Cu3NiAl6 (Amm2) by MACE-MPA-0 (machine-learned potential) (remark: doubtful: the cell and its end members may not have kept one structure) → energy of mixing ΔE<sub>mix</sub> (reference states: Ni<sub>2</sub>Al<sub>3</sub> and Cu<sub>2</sub>Al<sub>3</sub>, both in space group I4/mmm) -2.023 meV atom⁻¹